thiospinel Co₃S₄, (001) biaxial strain, ε = +0.75% / DFT-PBEsol / DOS near EF (about ±0.4 eV) 0.602 states/eV per atom / total energy per atom referenced to zero strain 0.995 meV per atom / average in-plane stress (σxx + σyy)/2 (tensile > 0) 1.648 GPa
Nb3W3Co6Ag (Cm) / r²SCAN+SOC / DOS near EF (about ±0.4 eV) 1.018 states/eV per atom
Fe2GaO4 (Imma), -1.2% biaxial strain in the (001) plane / DFT-PBE (remark: doubtful) / DOS near EF (about ±0.4 eV) 0.515 states/eV per atom / spin polarisation near the Fermi level 3.47 %
MoCoSi (Amm2), +0.5% uniaxial strain along [001] / DFT-PBEsol / DOS near EF (about ±0.4 eV) 0.679 states/eV per atom / total energy per atom referenced to zero strain 0.338 meV per atom / σ (uniaxial, tension positive) 1.873 GPa
BiPtSb (No. 146), (0001) biaxial strain, ε = -1.5% / DFT (r2SCAN) / DOS near EF (about ±0.4 eV) 0.229 states/eV per atom / total energy per atom referenced to zero strain 5.326 meV per atom / average in-plane stress (σxx + σyy)/2 (tensile > 0) -2.501 GPa
Bi₂Sn₄Cu₅Au (No. 8), -2.25% biaxial strain parallel to (001), zero out-of-plane strain / DFT-PBEsol / DOS near EF (about ±0.4 eV) 0.362 states/eV per atom / average in-plane stress (σxx + σyy)/2 (tensile > 0) -5.154 GPa
TaCrTe₄ (No. 10), spin-restricted / rev-vdW-DF2 / DOS near EF (about ±0.4 eV) 0.828 states/eV per atom / energy relative to the FM-initialized state 495.6 meV per Cr atom
Fe (I4/mmm) / WC / DOS near EF (about ±0.4 eV) 1.294 states/eV per atom / largest on-site spin moment 1.537 μB [expt.: Fe (γ, Fm-3m): ordered moment = 0.7 μB (for Fe, neutron diffraction)]
TaZr₂HfSe₈ (No. 12), [001]–[010] shear strain: +1.2% / PBE+D3(BJ) (remark: doubtful) / DOS near EF (about ±0.4 eV) 0.283 states/eV per atom
TiSiGe (Pnma), on the lattice of TiNiGe / DFT (r2SCAN) / DOS near EF (about ±0.4 eV) 0.358 states/eV per atom
Pt₃ZrSe₈ (No. 10), (001) biaxial strain, ε = +1.6% / LDA (VWN)+SOC / DOS near EF (about ±0.4 eV) 0.298 states/eV per atom
PtW₄Si₇ (No. 38), at p = 4 GPa / DFT (r2SCAN) / DOS near EF (about ±0.4 eV) 0.400 states/eV per atom
Ti₃HfSi₄ (No. 11) / WC / DOS near EF (about ±0.4 eV) 0.395 states/eV per atom
Ni₇Si₄ (No. 187), (0001) biaxial strain, ε = -1.5% / DFT-PBEsol / DOS near EF (about ±0.4 eV) 0.460 states/eV per atom / total energy per atom referenced to zero strain 8.009 meV per atom / average in-plane stress (σxx + σyy)/2 (tensile > 0) -7.596 GPa
V2MoS6 (P42/mnm), at 10 GPa / DFT (r2SCAN) / DOS near EF (about ±0.4 eV) 0.624 states/eV per atom
Cd₇Pt₃ (No. 229), fixed Pt₃In₇ cell / PW91 / DOS near EF (about ±0.4 eV) 0.386 states/eV per atom
PtAs (No. 194) / DFT (r2SCAN) / DOS near EF (about ±0.4 eV) 0.467 states/eV per atom
TaNbMo2S8 (Pm), -1.2% uniaxial strain along [010] / GFN1-xTB (tight binding) / DOS near EF (about ±0.4 eV) 0.566 states/eV per atom / total energy per atom referenced to zero strain 0.954 meV per atom / σ (uniaxial, tension positive) -1.863 GPa
In2NiAg2Cu7 (Pmm2) / DFT-PBE / DOS near EF (about ±0.4 eV) 0.364 states/eV per atom
PdNiGeSi (Pm), at 9 GPa / DFT-PBEsol / DOS near EF (about ±0.4 eV) 0.263 states/eV per atom
Nb₃Hf₃CN₅ (No. 156) / DFT-PBE / DOS near EF (about ±0.4 eV) 0.369 states/eV per atom
Co₃RuNb₂ (No. 194) / SCAN / DOS near EF (about ±0.4 eV) 1.121 states/eV per atom / spin polarisation near the Fermi level -13.12 % / largest on-site spin moment 1.489 μB
Sn₃Ag₂Au₃Pd₄ (No. 164) / DFT-PBEsol / DOS near EF (about ±0.4 eV) 0.395 states/eV per atom
CoRuV₂Si₂ (No. 31), [010]–[001] shear strain: +1.2% / WC / DOS near EF (about ±0.4 eV) 0.931 states/eV per atom / total energy per atom referenced to zero strain 0.590 meV per atom / τ_shear 1.250 GPa